Crystal; Theory; Remark; log₁₀ of the desorption rate coefficient in s⁻¹ at 200 °C; log₁₀ of the desorption rate coefficient in s⁻¹ at 300 °C; log₁₀ of the desorption rate coefficient in s⁻¹ at 400 °C
Al(CH3)ClF* on Al/Ru-terminated RuAl(110); detailed balance with unit sticking on optB88-vdW//rev-vdW-DF2; the same calculation in rev-vdW-DF2 missed its lab check on binding energies; -2.7; 0.8; 3.2
CH4* on Al-terminated NiAl(100); detailed balance with unit sticking on r2SCAN+rVV10//rev-vdW-DF2; the same calculation in rev-vdW-DF2 missed its lab check on binding energies; 11.5; 11.5; 11.5